formula  symmetry  case  functional  result
cesium iodide (CsI)  Fm3̄m  under biaxial strain of -1.5% in the (001) plane  MACE-MPA-0 (machine-learned potential)  energy difference ΔE with respect to the unstrained lattice 2.361 meV atom⁻¹; average in-plane stress (tensile positive) -0.450 GPa
ordered Hf₀.₄Zr₀.₆C  R3̄m  under biaxial strain of +0.5% in the (101̄0) plane  PBE  a-axis length 3.311 angstrom; unit cell dimension c 40.78 angstrom; density ρ 8.855 g/cc; mean nearest-neighbor separation 2.340 angstrom; d_min(Hf–first shell) 2.329 angstrom; distance from hafnium to the furthest atom in its first coordination sphere 2.342 angstrom